DFT results

non-polar orthorhombic (Pbcn) HfO2 with Si on 6.25% of the cation sites (clamped to the polar phase's (111) plane at +3% biaxial strain, in its own lowest orientation, one quasi-random Hf30Si2O64 cell) was studied in HSE06 on r2SCAN+rVV10 geometries (remark: not checked against measurements), where its energy relative to the monoclinic film equals -13.7 meV per formula unit.
Within HSE06 ΔSCF on r2SCAN geometries, an O atom (neighbours In at 2.11 Å (which has 5 O), In at 2.14 Å (6 O), In at 2.18 Å (5 O); 2.56 Å from the defect) at an O vacancy (charge +2; the missing O was bonded to 1 In, 2 Ga and 1 Zn; nearest metals In at 2.2 Å, Ga at 2.2 Å, Ga at 2.4 Å, Zn at 3.1 Å and Ga at 3.2 Å) in amorphous multicomponent oxide with In, Ga and Zn cations in a mole ratio of 4:2:3 (remark: not checked against measurements; a learned potential made the glass; the structure isn't a minimum in HSE06; without the cell's charged background, about 0.2 eV higher per unit of positive charge) is found to have a core-level O 1s binding-energy shift (relative to its element's mean in the defect-free film) of 0.15 eV.
Within PW6B95-D3(BJ) on a saddle from the learned potential OrbMol-v2, the abstraction reaction ScCl3 + SiCl3 → ScCl2 + SiCl4 in the gas phase (remark: not checked against measurements; DFT didn't confirm this saddle) is found to have a transition-state electronic energy relative to the separated reactants (doublet path) of -33.9 kJ/mol.
Within LAK on r2SCAN geometries, an O atom (neighbours Ga at 1.84 Å (which has 4 O), Ga at 1.91 Å (3 O), Ga at 2.00 Å (5 O); 3.38 Å from the defect) at an O vacancy holding one H (charge 0; as H on metal; the missing O was bonded to 3 Ga; nearest metals Ga at 1.8 Å, Ga at 2.0 Å, Ga at 2.1 Å, Ga at 3.2 Å and Ga at 3.4 Å) in Ga-Zn-O in the amorphous phase (Ga:Zn at. ratio 5:1) (remark: a learned potential made the glass; it may ionize in a larger cell; this form is never the stable one in HSE06) is found to have a net s spin on the atom (in its PAW sphere) of 0.007 electrons and a net p spin on the atom (in its PAW sphere) of 0.045 electrons.
Within r2SCAN+rVV10, polar orthorhombic (Pca21) ZrO2 with Ba on 3.12% of the cation sites and compensating vacancies on 1.56% of the O sites (clamped to the polar phase's (001) plane at -1% biaxial strain, in its own lowest orientation, one quasi-random Zr31BaO63 cell) is found to have a volume per cation site of 33.75 Å³ and a mean in-plane stress (positive if tensile) of -4.3 GPa.
Within ωB97M-V//ωB97X-D3(BJ), the gas-phase dissociative ionization e⁻ + Rh(C5Me5)(cod) → Rh(C5Me5) + cod⁺ + 2 e⁻ (cod: 1,5-cyclooctadiene) (remark: not checked against measurements; the double hybrid and the other functionals disagree) is found to have a thermochemical threshold energy at 0 K of 12.18 eV.
Within rev-vdW-DF2, SiH3F adsorbed on Mo/Si-terminated tetragonal MoSi2(110) (remark: this method missed its lab check on binding energies) is found to have a harmonic free energy of adsorption at 10 Pa (200 °C) of -0.21 eV, a harmonic free energy of adsorption at 10 Pa (300 °C) of 0.04 eV and a harmonic free energy of adsorption at 10 Pa (400 °C) of 0.28 eV.
gaseous MoCp(OH)⁺ (quartet, cation of: (cyclopentadienyl)(hydroxo)molybdenum) was studied in PBE0-D3(BJ)//ωB97X-D3(BJ) (remark: the doublet is spin-contaminated, so the true gap may differ much), where its electronic energy of the doublet relative to the quartet equals 0.49 eV.